{"formula": "ReP3", "sg": "Pnma", "case": "(100) surface", "xc": "r2SCAN", "remark": "may be polar", "E_surf [J/m2]": 1.6}
{"formula": "trigonal ZnLaSr2Te2", "sg": "No. 164", "xc": "r2SCAN", "E_f [eV/atom]": -1.2}
{"formula": "Al7BN8", "sg": "P3m1", "xc": "HSE06", "calculated energy band gap [eV]": 5.2}
{"formula": "cubic NbHfBaKO6", "sg": "No. 216", "xc": "G₀W₀@r²SCAN", "offset of the lowest direct bandgap above the fundamental bandgap in one-shot GW before excitonic corrections [eV]": 0.00}
{"formula": "orthorhombic GaBaSi5", "sg": "No. 62", "xc": "PBEsol", "atomic volume [Å³/atom]": 20}
{"formula": "CaThP2", "sg": "R-3m", "xc": "r2SCAN", "E_f [eV/atom]": -1.6}
{"formula": "Pr2MgSn4", "sg": "Pnma", "case": "wavelength: 633, thickness: 10", "xc": "PBEsol, from the optical spectrum", "conduction-electron plasma energy [eV]": 2.51}
{"formula": "triclinic Cd2GeSiAs2P2", "sg": "No. 1", "xc": "r2SCAN", "net magnetic moment μ [μ_B/atom]": 0.0}
{"formula": "orthorhombic Ti3Sc2O9", "sg": "No. 63", "xc": "r2SCAN", "shear modulus of elasticity [GPa]": 67, "Young's modulus (Y) [GPa]": 179}
{"formula": "orthorhombic WV4Ta2Ti3O20", "sg": "No. 65", "xc": "r²SCAN+U", "calculated min. direct gap [eV]": 1.07}
{"formula": "ZrTe3", "sg": "P21/m", "xc": "r²SCAN+D4", "bulk modulus B [GPa]": 29}
{"formula": "tetragonal ordered Ga0.2Al0.8Sb", "sg": "No. 82", "xc": "TASK", "calculated smallest vertical gap minus fundamental gap at the TASK level [eV]": 0.48}